Calculations on bis(ethylcyclopentadienyl)ruthenium adsorbed on a full inhibitor layer of butanethiol (bound by BuSH → C4H9S* + H*; 2.5 per nm²) on clean TiC(100) (slab cell with a surface area of 1.21 nm²) with transition-state theory on r²SCAN+rVV10 (remark: not checked against measurements; with estimated vibrations) yield an Arrhenius activation energy Ea,des for desorption of the intact molecule, T = 250 °C of 0.92 eV, a lg(A/s⁻¹) for desorption of the undissociated molecule, T = 250 °C of 18.2, a log10(k_des/s⁻¹) for molecular desorption at 150 °C of 7.3, a log10(k_des/s⁻¹) for molecular desorption at 250 °C of 9.4 and a log10(k_des/s⁻¹) for molecular desorption at 350 °C of 10.8. Calculations on MoCl5 adsorbed on bare Ru(10-10) (0.92 nm² cell) with optB88-vdW//r²SCAN+rVV10 (remark: not checked against measurements; its electronic state is in doubt; r2SCAN+rVV10's magnetism here may be an artefact) yield a molecular E_ads, negative for exothermic adsorption of -6.79 eV. Calculations on the reaction [C6H6N]* + GaMe3 → Me* + [C6H6N]GaMe2 (GaMe3 = trimethylgallium) at a full inhibitor layer of aniline (bound by aniline + OH* → C6H6N* + H2O; 4.2 per nm²), less one molecule per cell, on amorphous HfO2 with 6.7 OH per nm² (1.19 nm² cell, gas at 10 Pa) with transition-state theory on ωB97M-V//r²SCAN+rVV10 (remark: not checked against measurements; from a constrained structure, not a true saddle; one patch of a glass that a learned potential made; the products lie above the transition state; with estimated vibrations) yield a log10 of the rate constant from the adsorbed state in s⁻¹ at 250 °C of -1.1. Calculations on the reaction C2H6ClSi* + H2 → C2H7ClSi + H* at a full inhibitor layer of dichlorodimethylsilane (bound by SiMe2Cl2 + H* → SiC2H6Cl* + HCl; 2.8 per nm²) on a-SiO₂ slab with 4.1 surface OH per nm² (supercell area 1.45 nm², p_gas = 10 Pa) with transition-state theory on rev-vdW-DF2//r²SCAN+rVV10 (remark: r2SCAN+rVV10 missed its lab check on layers' densities and losses; one patch of a glass that a learned potential made; the loss may only thin the layer; the slab has a lower form) yield a log10 of the net rate per site in s⁻¹ at 150 °C, for this reaction in the absence of competing ones of -27.2, a log10 of the net rate per site in s⁻¹ at 250 °C, for this reaction in the absence of competing ones of -21.6, a log10 of the net rate per site in s⁻¹ at 350 °C, for this reaction in the absence of competing ones of -17.8 and a log10 of the net rate per site in s⁻¹ at 450 °C, for this reaction in the absence of competing ones of -15.0. With rev-vdW-DF2//r²SCAN+rVV10, we obtain for the reaction Ru(tmm)(CO)3 → Ru(tmm)(CO)2* + CO* (Ru(tmm)(CO)3 = tricarbonyl(trimethylenemethane)ruthenium) at a full inhibitor layer of iodoethane (bound by EtI → C2H5* + I*; 1.7 per nm²) on clean TiN(100) (slab cell with a surface area of 1.78 nm²) (remark: not checked against measurements; an unconfirmed saddle; its electronic state is in doubt) an activation barrier from the adsorbed state of 1.10 eV. With rev-vdW-DF2//r²SCAN+rVV10, we obtain for the reaction HfCpCl3 → C5H4Cl3Hf* + H* (by C-H scission, on the surface's metal atoms; HfCpCl3 = trichloro(cyclopentadienyl)hafnium) on bare TaN(100), cubic phase, distorted (slab cell with a surface area of 1.54 nm²) (remark: r2SCAN+rVV10 missed its lab check on barriers; its electronic state is in doubt; the ideal slab's distortion is peculiar to this cell) an activation barrier from the adsorbed state of 1.12 eV. With r²SCAN+rVV10, we obtain for H2 adsorbed on amorphous WO3 with 4.1 OH per nm² (a model of tungsten's native oxide), carrying the product of O-H* + Ru(EtCp)(dmpd) → O-Ru(EtCp)* + Hdmpd (slab cell with a surface area of 1.46 nm²) (remark: one patch of a glass that a learned potential made; the precursor's own reaction is doubtful) an adsorption-induced change in cell dipole moment, positive with the positive end outward of 0.19 e Å, a zero-point correction to the adsorption energy, ΔE_ZPE of 0.15 eV and a harmonic-limit adsorption entropy at 250 °C, 1 bar of -122 J/(mol K). Calculations on the reaction HfCl4 → HfCl3* + Cl* at a full inhibitor layer of butanoic acid (bound by nPrCOOH → C4H7O2* + ½ H2; 6.1 per nm²), less one molecule per cell, on clean Cu(111) surface (slab cell with a surface area of 1.48 nm²) with r²SCAN+rVV10 (remark: the inhibitors move aside, over an unknown barrier) yield a partial charge of the reacting Hf atom at the transition state from Bader analysis of 2.45 e and a partial charge of the reacting Cl atom at the transition state from Bader analysis of -0.58 e. Calculations on tris(cyclopentadienyl)lanthanum adsorbed on a full inhibitor layer of aniline (bound by aniline → C6H6N* + ½ H2; 2.7 per nm²) on clean W(110) surface (supercell area 1.48 nm², p_gas = 10 Pa) with transition-state theory on rev-vdW-DF2//r²SCAN+rVV10 (remark: not checked against measurements; with estimated vibrations) yield a log10 of the equilibrium site occupancy (fraction of sites) by the intact molecule at 250 °C, neglecting reactions of -4.5. Calculations on the reaction Mo(NtBu)2(NMe2)* + H2 → MoH(NtBu)2* + HNMe2 on wurtzite CoO(0001) with 5.7 bridging OH per nm² (a model of cobalt's native oxide), carrying the product of O-H* + Mo(NtBu)2(NMe2)2 → O-Mo(NtBu)2(NMe2)* + HNMe2 (supercell area 1.40 nm², p_gas = 10 Pa) with transition-state theory on optB88-vdW//r²SCAN+rVV10 (remark: not checked against measurements; the reference surface relaxed to a lower form; this method nearly closes the oxide's gap; with estimated vibrations) yield a log10 of the net rate per site in s⁻¹ at 150 °C, for this reaction in the absence of competing ones of -12.4, a log10 of the net rate per site in s⁻¹ at 250 °C, for this reaction in the absence of competing ones of -9.5, a log10 of the net rate per site in s⁻¹ at 350 °C, for this reaction in the absence of competing ones of -7.5 and a log10 of the net rate per site in s⁻¹ at 450 °C, for this reaction in the absence of competing ones of -6.1. Calculations on MoCl5 adsorbed on hydroxylated wurtzite ZnO(0001) (5.6 bridging OH/nm²) (slab cell with a surface area of 1.08 nm²) with r²SCAN+rVV10 (remark: includes a rearrangement of the surface; the polar slab has an unscreened field) yield a closest Mo···O contact, Mo of the molecule to O of the surface of 1.72 angstrom, a closest Cl···Zn contact, Cl of the molecule to Zn of the surface of 2.31 angstrom, a closest Cl···H contact, Cl of the molecule to H of the surface of 2.28 angstrom, an adsorption-induced elongation of the molecule's longest-stretched Mo-Cl bond of 16 % and a Q_Bader(adsorbate) of -0.58 e. Calculations on the reaction O-H* + MoO2Cl2 → O-MoO2Cl* + HCl at a full inhibitor layer of acetylacetone (enol) (bound by Hacac + OH* → C5H7O2* + H2O; 3.6 per nm²), less one molecule per cell, on a-Al₂O₃ slab with 7.2 surface OH per nm² (supercell area 1.11 nm², p_gas = 10 Pa) with transition-state theory on r²SCAN+rVV10 (remark: not checked against measurements; from a constrained structure, not a true saddle; one patch of a glass that a learned potential made; the slab has a lower form; the top may be a constrained point on the way into the layer; with estimated vibrations) yield an Ea(from adsorbed state, 400 °C) in the Arrhenius rate law of 0.17 eV and a log10(A / s⁻¹) for the reaction from the adsorbed state at 400 °C of 11.3.